Computed values

[r²SCAN] monoclinic Sn5O6 in P2_1, (711) slab (remark: may be polar): surface energy = 0.38 J/m²
[r²SCAN] trigonal Ni2Ga2Al in P-3m1, (01-11) slab, spin polarization neglected: surface energy = 1.57 J/m²
[r²SCAN] tetragonal TiNbCuZnGa4 in P4/mmm, (113) slab: surface energy = 1.58 J/m²
[r²SCAN] wurtzite InN in P63mc, (11-20) surface: surface energy = 1.53 J/m²
[r²SCAN+rVV10] LaTa3W3MoS14 in P-6, (0001) surface (remark: may be polar): surface energy = 0.72 J/m²
[r²SCAN+rVV10] Ag6Al8S15 in F23, (111) surface (remark: may be polar): surface energy = 0.38 J/m²
[r²SCAN+rVV10] orthorhombic Y2CdSe4 in Cmc2_1, (001) slab (remark: may be polar): surface energy = 0.74 J/m²
[r²SCAN+rVV10] orthorhombic MgInPTe in Pmn2_1, (130) slab: surface energy = 0.53 J/m²